DFT results

Ga-Zn-O in the amorphous phase (Ga:Zn at. ratio 1:1), O atom (bonded to 1 Ga and 3 Zn; 3.48 Å from the defect) at an O vacancy (charge 0; the missing O was bonded to 2 Ga and 1 Zn; nearest metals Ga at 1.2 Å, Ga at 1.6 Å, Zn at 2.1 Å, Zn at 2.8 Å and Ga at 3.2 Å)
functional: LAK on r2SCAN geometries
remark: such values missed their lab check; a learned potential made the glass
C_Q (e²qQ/h) of ¹⁷O: 3.16 MHz

In-Ga-O in the amorphous phase (In:Ga at. ratio 1:1), O atom (bonded to 2 In and 2 Ga at 1.85 to 2.49 Å), pristine structure from quench run 7
functional: r2SCAN with semicore states
remark: such values missed their lab check; a learned potential made the glass
C_Q (e²qQ/h) of ¹⁷O: 3.49 MHz

In-Ga-O in the amorphous phase (In:Ga at. ratio 2:1), O atom (bonded to 3 In; 3.14 Å from the defect) at an O vacancy holding one H (charge +1; as H on metal; the missing O was bonded to 4 In; nearest metals In at 2.1 Å, In at 2.1 Å, In at 2.4 Å, In at 2.5 Å and Ga at 3.4 Å)
functional: HSE06 on r2SCAN geometries
remark: such values missed their lab check; a learned potential made the glass
C_Q (e²qQ/h) of ¹⁷O: 3.92 MHz

amorphous phase of In-Ga-Zn-O with 4:1:1 cation stoichiometry, O atom (bonded to 3 In; to 4 In without the defect; 3.21 Å from the defect) at interstitial H (charge -1; as a hydroxyl; nearest metals In at 2.6 Å, In at 2.7 Å, In at 2.7 Å, In at 2.7 Å and In at 2.7 Å)
functional: HSE06 on r2SCAN geometries
remark: such values missed their lab check; a learned potential made the glass; the structure isn't a minimum in HSE06; it may ionize in a larger cell; metals trap two of the electrons, and in HSE06 such forms are almost never as stable as charge +1
C_Q (e²qQ/h) of ¹⁷O: 5.12 MHz

amorphous In-Ga-Zn oxide (In:Ga:Zn = 5:1:3), O atom (bonded to 3 In and 1 Zn; 3.68 Å from the defect) at an O vacancy holding one H (charge +1; as H on metal; the missing O was bonded to 4 In; nearest metals In at 2.0 Å, In at 2.0 Å, In at 2.3 Å, In at 3.6 Å and In at 3.6 Å)
functional: LAK on r2SCAN geometries
remark: such values missed their lab check; a learned potential made the glass
C_Q (e²qQ/h) of ¹⁷O: 1.26 MHz

In-Ga-O in the amorphous phase (In:Ga at. ratio 3:1), O atom (bonded to 2 In and 1 Ga; 2.94 Å from the defect) at an O vacancy holding one H (charge +1; as H on metal; the missing O was bonded to 3 In and 1 Ga; nearest metals In at 2.1 Å, In at 2.1 Å, Ga at 2.4 Å, In at 2.6 Å and In at 3.6 Å)
functional: HSE06 on r2SCAN geometries
remark: such values missed their lab check; a learned potential made the glass
C_Q (e²qQ/h) of ¹⁷O: 4.84 MHz

amorphous In-Zn oxide (In:Zn = 1:5), O atom (bonded to 3 Zn; 3.67 Å from the defect) at interstitial H (charge +1; as a hydroxyl; nearest metals In at 2.5 Å, Zn at 2.5 Å, Zn at 2.6 Å, Zn at 2.8 Å and Zn at 2.8 Å)
functional: HSE06 on r2SCAN geometries
remark: such values missed their lab check; a learned potential made the glass; includes a lasting rearrangement of the glass
C_Q (e²qQ/h) of ¹⁷O: 4.63 MHz

a-InGaZnO4 model prepared by cooling at 3 K/ps, O atom (bonded to 2 In, 1 Ga and 1 Zn; 3.45 Å from the defect) at an O vacancy (charge +2; the missing O was bonded to 2 In and 1 Ga; nearest metals In at 2.0 Å, Ga at 2.1 Å, Ga at 2.5 Å, In at 2.7 Å and Ga at 3.3 Å)
functional: HSE06 on r2SCAN geometries
remark: such values missed their lab check; a learned potential made the glass
C_Q (e²qQ/h) of ¹⁷O: -1.89 MHz

amorphous phase of In-Ga-Zn-O with 1:4:1 cation stoichiometry, O atom (bonded to 3 Ga and 1 Zn at 1.95 to 2.02 Å), pristine structure from quench run 6
functional: r2SCAN with semicore states
remark: such values missed their lab check; a learned potential made the glass
C_Q (e²qQ/h) of ¹⁷O: -1.96 MHz

amorphous phase of In-Ga-Zn-O with 1:3:2 cation stoichiometry, O atom (neighbours Ga at 1.87 Å (which has 4 O), Ga at 1.89 Å (4 O), Zn at 2.10 Å (4 O); 2.52 Å from the defect) at an O vacancy with one H 3.9 Å away (charge -1; as H on metal; the missing O was bonded to 2 Ga and 1 Zn; the metals nearest to the vacant site are Zn at 1.2 Å, Ga at 1.8 Å, Ga at 2.2 Å, Zn at 3.1 Å and Zn at 3.6 Å)
functional: r2SCAN meta-GGA
remark: such values missed their lab check; a learned potential made the glass; metals trap two of the electrons, and in HSE06 such forms are almost never as stable as charge +1; includes a lasting rearrangement of the glass
C_Q (e²qQ/h) of ¹⁷O: 6.31 MHz
η_Q: 0.71

amorphous phase of In-Ga-Zn-O with 3:1:1 cation stoichiometry, O atom (bonded to 3 In and 1 Zn; 3.11 Å from the defect) at an O vacancy (charge +2; the missing O was bonded to 2 In and 1 Ga; nearest metals Ga at 1.8 Å, In at 2.0 Å, In at 2.5 Å, In at 3.4 Å and Zn at 3.5 Å)
functional: HSE06 on r2SCAN geometries
remark: such values missed their lab check; a learned potential made the glass; includes a lasting rearrangement of the glass
C_Q (e²qQ/h) of ¹⁷O: 2.20 MHz

In-Zn-O in the amorphous phase (In:Zn at. ratio 1:2), O atom (bonded to 2 In and 2 Zn at 1.95 to 2.31 Å), pristine structure from quench run 3
functional: r2SCAN with semicore states
remark: such values missed their lab check; a learned potential made the glass
C_Q (e²qQ/h) of ¹⁷O: 2.53 MHz

amorphous In-Ga-Zn oxide (In:Ga:Zn = 2:1:3), O atom (bonded to 1 In and 2 Zn; to 2 In and 2 Zn without the defect; 2.39 Å from the defect) at an O vacancy holding two H (charge +2; as one H on metal and a hydroxyl; the missing O was bonded to 4 In; nearest metals In at 2.2 Å, In at 2.2 Å, In at 2.5 Å, Zn at 3.0 Å and In at 3.1 Å)
functional: LAK on r2SCAN geometries
remark: such values missed their lab check; a learned potential made the glass; includes a lasting rearrangement of the glass
C_Q (e²qQ/h) of ¹⁷O: 4.00 MHz

amorphous phase of In-Ga-Zn-O with 1:3:6 cation stoichiometry, O atom (bonded to 1 In, 1 Ga and 2 Zn at 1.90 to 2.24 Å), pristine structure from quench run 8
functional: LAK on r2SCAN geometries
remark: such values missed their lab check; a learned potential made the glass; the sign means little, as η is near 1
C_Q (e²qQ/h) of ¹⁷O: 4.24 MHz

amorphous In-Ga oxide (In:Ga = 1:2), O atom (bonded to 3 Ga; 3.66 Å from the defect) at an O vacancy (charge +2; the missing O was bonded to 1 In and 2 Ga; nearest metals Ga at 2.1 Å, In at 2.1 Å, Ga at 2.2 Å, Ga at 2.6 Å and Ga at 3.4 Å)
functional: LAK on r2SCAN geometries
remark: such values missed their lab check; a learned potential made the glass
C_Q (e²qQ/h) of ¹⁷O: 5.34 MHz

amorphous Ga2O3, O atom (bonded to 3 Ga; to 2 Ga without the defect; 3.76 Å from the defect) at an O vacancy (charge +2; the missing O was bonded to 3 Ga; nearest metals Ga at 1.9 Å, Ga at 2.4 Å, Ga at 2.7 Å, Ga at 3.0 Å and Ga at 3.2 Å)
functional: HSE06 on r2SCAN geometries
remark: such values missed their lab check; a learned potential made the glass
C_Q (e²qQ/h) of ¹⁷O: 6.26 MHz